DFT results

Crystal  Space group  Case  Method  Remark  Result
rubidium copper trifluoride  -  slab model of the (100) surface, ~12 Å thick, outermost F replaced by H  HSEsol  -  largest local spin magnetic moment μ_spin 0.829 μ_B
Hf5N8Sc2Zr  I4/mmm, no. 139  -  N12  -  DOS within ~0.4 eV of E_F 0.283 states/eV per atom; ΔE_mix vs. Pm-3m ScZr3N4 and Pm-3m ScHf3N4 -1.871 meV/atom
Si3Ti2  Fmmm, no. 69  neutral Si monovacancy (V_Si) (site 1 of 2), supercell size: 30 atoms  HSEsol  -  DOS within ~0.4 eV of E_F 0.386 states/eV per atom
Al3Ga7  P-1, no. 2  -  r2SCAN  -  DOS within ~0.4 eV of E_F 0.358 states/eV per atom
BaSiSr  Pnma, no. 62  (100)-oriented surface, t_film = 4.2 Å  LDA  -  ionization potential (IP) 1.2 eV
LaPSe  Pnma, no. 62  (110)-oriented surface, t_film = 10.3 Å  PET-OMAD-S (machine-learned potential)  -  surface formation energy 0.6 J/m2
S2Sc3  R-3m, no. 166  -  PBEsol  -  DOS within ~0.4 eV of E_F 0.803 states/eV per atom
HfS6SnTa  P3m1, no. 156  Se dopant on a S site (Se_S) (site 3 of 6), 1 in every 24 substituted  rVV10  -  DOS within ~0.4 eV of E_F 0.259 states/eV per atom
SbSr2  I4/mmm, no. 139  Pb dopant on a Sb site (Pb_Sb), 1 in every 10 substituted  LDA  doubtful  net spin magnetisation per cell 0.000 μ_B; largest local spin magnetic moment μ_spin 0.000 μ_B
FePt5  P-62m, no. 189  -  PBEsol  -  net magnetization 0.8 μB/atom
MgRb2Se4Zn2  C2/m, no. 12  Cu dopant on a Mg site (Cu_Mg), 1 in every 4 substituted  PBEsol+D3  -  net spin magnetisation per cell 1 μ_B; largest local spin magnetic moment μ_spin 0.281 μ_B
BiGaTe2  R-3m, no. 166  -  PBEsol  -  theoretical E_LUMO − E_HOMO 0.043 eV
MoNbSe3Te  P-3m1, no. 164  Cl dopant on a Te site (Cl_Te), 1 in every 6 substituted  r²SCAN+rVV10  -  DOS within ~0.4 eV of E_F 0.387 states/eV per atom
Cl8F2In4TiV  I4/mmm, no. 139  -  PBEsol  -  net magnetization 0.2 μB/atom
Ga2NbW5  P-4m2, no. 115  -  LAK  doubtful: it includes the strain energy of another functional's geometry  ΔE_mix vs. Pm-3n W3Ga and Pm-3n Nb3Ga -12.47 meV/atom
L12 Ir3Ta  -  Sc dopant on a Ta site (Sc_Ta), 1 in every 8 substituted  LDA  doubtful: it includes the strain energy of another functional's geometry  substitution energy -0.3 eV